DFT results

## H2SO4-induced splitting of Si(OSiH3)F2-OSiH3 (SiO2 model cluster) at its Si–O bond under aqueous conditions, 3 more waters included explicitly, 1 mol dm⁻³ etchant with its components already associated, proceeds associatively
ωB97M-V/SMD//B3LYP-D4 results
remark: this method missed its lab check
gas-phase electronic energy component of the Gibbs free energy of activation at 25 °C: -23.9 kJ/mol
implicit solvation term in ΔG‡ (25 °C): 20.5 kJ/mol
ΔZPVE term in ΔG‡ (25 °C): 11.0 kJ/mol
thermal correction to ΔH‡ at 25 °C (ZPE not included): -1.9 kJ/mol
entropic contribution (−TΔS‡) to the Gibbs free energy of activation at 25 °C: 64.9 kJ/mol

## oxidative attack of H2SO5 on the Ge–Si bond of the GeH2(SiH3)–SiH3 cluster model of SiGe in water, +3 explicit H2O, [preassociated etchant] = 1 M, one-step oxidation
ωB97M-V/SMD//B3LYP-D4 results
remark: this method missed its lab check; ωB97M-V's barriers for Ge and SiGe are far above those from measured etch rates
gas-phase electronic energy component of the Gibbs free energy of activation at 25 °C: 62.6 kJ/mol
implicit solvation term in ΔG‡ (25 °C): 20.7 kJ/mol
ΔZPVE term in ΔG‡ (25 °C): -2.0 kJ/mol
thermal correction to ΔH‡ at 25 °C (ZPE not included): 2.7 kJ/mol
entropic contribution (−TΔS‡) to the Gibbs free energy of activation at 25 °C: 46.4 kJ/mol